Crystal & Symmetry & Case & Method & Longest distance from Hg to its first shell of neighbours [Å] \\
\hline
HgSb2SeSCl2 & Cm & +1% biaxial strain in the (100) plane & HSE06 hybrid DFT & 3.961 \\